DFT results

Mg2IrInO6 [R3], Ni substituting for Ir, 1 in 4 by optB88-vdW (remark: not the ground state; doubtful: it includes the strain energy of another functional's geometry) => energy of substitution 0.6 eV
BeBr3Tl [C2/m, No. 12] by GW (G₀W₀@r2SCAN) => calculated minimum direct energy gap 5.906 eV
Al8Cr [I4/mmm, No. 139], (001) surface plane, t_film = 3.9 Å by r2SCAN+rVV10 => magnetic moment per atom 0.5 μB per atom
MnMoNbTa [F-43m, No. 216], neutral manganese on the molybdenum site, 32-atom host supercell by HSE06 => density of states within about 0.4 eV of the Fermi energy 0.583 states/eV per atom
SSb2Te2 [R-3m, No. 166], 2D form, 1 monolayer by LDA => cleaving energy 0.3 J/m²
CaMgIn [Pnma], (001) surface, 8.7 Å film by GGA-PBEsol => surface energy σ 0.8 J/m²
AuGeRhS3Se [C2/m, No. 12] by GGA-PBEsol => ΔEf -0.4 eV per atom
BiNiTe [Pmn21, No. 31] by GGA-PBEsol => ΔEf -0.2 eV per atom